| formula | symmetry | method | remark | direction-averaged hole mass m_h (harmonic mean) [m0] |
|---|---|---|---|---|
| monoclinic Li2HgSiSSe3 | #8 | DFT (PBEsol) | doubtful | 1.046 |